| formula | symmetry | case | theory | result |
|---|---|---|---|---|
| (0 0 1)-oriented CaBe2N2 surface | #140 | - | r2SCAN | surface energy γ 1.09 J/m^2 |
| ScI2Cl | C2/m | - | HSE06 | theoretical bandgap energy 3.07 eV |
| Ba2NiZn | #160 | - | r2SCAN+rVV10 | bulk modulus B_0 18 GPa |
| Ge2TeSe | Pm | - | r2SCAN+rVV10 | ρ 5.73 g/cm^3; energy above the lowest-energy combination of other phases 58 meV atom⁻¹; E_coh 3.43 eV/atom; DOS(E_F) 0.00 per eV per atom |
| K3Au3Bi2 | #166 | - | r2SCAN+rVV10 | bulk modulus B_0 24 GPa |
| CdSc2O4 | Fd-3m | - | HSE06 | theoretical bandgap energy 4.49 eV |
| AgGa5S8 | P-42m | - | HSE06 | theoretical bandgap energy 2.33 eV |
| KNi4Sb12 | #204 | - | r2SCAN | formation energy per atom -0.18 eV/atom |
| Ti4CoBi2 | I4/mcm | - | r2SCAN | cell volume per atom 19.4 A^3/atom |
| CoAlGe | Pnma | - | r2SCAN | shear modulus of elasticity 76 GPa; tensile modulus 192 GPa |
| (1 1 3)-oriented Ce2Rh4Pt2B surface | #123 | - | r2SCAN | surface energy γ 1.82 J/m^2 |
| (0 0 1)-oriented Sr2CuO4 surface | #139 | - | r2SCAN | surface energy γ 0.61 J/m^2 |
| Si2Se | #63 | - | r2SCAN | cell volume per atom 23.6 A^3/atom |
| (0 1 2)-oriented Ni3PtSi4 surface | #11 | no spin | r2SCAN | E_vac − E_F 4.85 eV |
| ZnIn2SnP4 | #121 | - | r2SCAN+rVV10 | shear modulus of elasticity 38 GPa; tensile modulus 97 GPa |
| Mg3Rh4Pb | #166 | - | r2SCAN | ρ 9.22 g/cm^3; energy above the lowest-energy combination of other phases 2 meV atom⁻¹; E_coh 4.17 eV/atom; DOS(E_F) 0.34 per eV per atom |
| stannite Cu2CdSnTe4 | - | - | HSE06+D3 | HSE06 bulk modulus 55 GPa; elastic shear modulus μ at the HSE06 level 21 GPa; E (HSE06) 55 GPa; mean acoustic wave velocity 2.042 km/s; smallest directional shear modulus 12.2 GPa |
| Li2CN2 | #139 | - | HSE06, on r2SCAN's cells | rate of change of the HSE06 band gap with pressure 29 meV per GPa; HSE06 hydrostatic gap deformation potential ∂E_g/∂ln V -1.46 eV |
| chalcopyrite CuBSe2 | #122 | - | AFQMC on the volume (against r2SCAN) | relative change in cell volume on going from DFT to auxiliary-field QMC -0.8 % |
| Sr3Ir2O7 | #13 | - | r2SCAN | shear modulus of elasticity 53 GPa; tensile modulus 143 GPa |
| Pd5TlAs | #123 | - | PBEsol | theoretical bandgap energy 0.00 eV |
| Fe2GeO5 | P-1 | - | r2SCAN+U | theoretical bandgap energy 2.00 eV |
| MnGaAl | P4/nmm | - | r2SCAN | magnetization M 0.00 μ_B/atom |
| FeB-type YNi | - | - | PBEsol+DMFT at 600 K with a fixed double counting, paramagnetic | paramagnetic DMFT band gap 0.0 eV; DMFT quasiparticle mass enhancement m*/m_b 1.10; Sommerfeld constant per formula unit calculated within DMFT 4.2 mJ/(mol K²); highest DMFT-calculated instantaneous local moment along the quantization axis 0.99 μB; DMFT long-time local moment along one axis in the paramagnetic state, maximum over sites 0.00 μB |